DFT results

Compound  Symmetry  System  Method  Remark  Result
W4Ag  Fmmm  (010) surface, 4.5 Å film  PET-OMat-S (machine-learned potential)  -  surface energy 2.3 J/m²
(11-20) wurtzite magnesium selenide surface  -  d_slab = 8.4 Å  PBE+D3(BJ)  -  electron affinity 3.3 eV
monoclinic ordered Si0.5Ge0.5  Cm, no. 8  point defect v_Si× (site 6 of 6), Ge-rich limit, 36-atom supercell  r2SCAN  doubtful: it includes the strain energy of another functional's geometry  formation energy 3.9 eV
monoclinic InGa5N6  Cm, no. 8  -  LDA  -  calculated widest gap near the Fermi level 1.375 eV; calculated gap between filled and empty levels 1.375 eV